Computed values

| crystal | symmetry | system | method | remark | result |
|---|---|---|---|---|---|
| BaPt2As | I-42d | -1% uniaxial strain along [110] | HSE06 | doubtful | density of states within about 0.2 eV of the Fermi energy 0.210 states/eV per atom |
| V3Mo2Rh | No. 123 | - | SG4 | - | density of states within about 0.2 eV of the Fermi energy 0.846 states/eV per atom |
| Ti4N | No. 65 | - | LDA | - | density of states within about 0.2 eV of the Fermi energy 0.734 states/eV per atom |
| TaVCrRu | No. 99 | - | HSEsol | - | density of states within about 0.2 eV of the Fermi energy 0.227 states/eV per atom; avg. Fermi velocity v_F 4.930 10⁵ m/s |
| CoRh2Ni | No. 119 | same cell size and shape as CoRh2Pt | AM05 | - | density of states within about 0.2 eV of the Fermi energy 1.882 states/eV per atom; avg. Fermi velocity v_F 2.039 10⁵ m/s; electron spin polarization in an energy window around E_F -15.81 %; maximum local spin moment 1.930 μB |
| MoS3 (molybdenum trisulfide) | No. 74 | under biaxial strain of +2% in the (001) plane | WC | - | density of states within about 0.2 eV of the Fermi energy 0.679 states/eV per atom |
| La2ZrTaGe2 | No. 71 | - | r2SCAN+D3(BJ)-ATM+SOC | - | density of states within about 0.2 eV of the Fermi energy 0.930 states/eV per atom |
| BaEu4Y | No. 123 | same cell size and shape as BaEu4Ca | r2SCAN | doubtful | density of states within about 0.2 eV of the Fermi energy 1.426 states/eV per atom |